Computed values

crystal, space group, theory, calculated density [g/cc], decomposition energy (negative if stable) [meV atom⁻¹], cohesive energy per atom [eV/atom]
Pb2Ti3O8, R-3m, r2SCAN, 6.04, 69, 5.92
Bi2Ge2O7, Fd-3m, r2SCAN, 8.55, 99, 4.46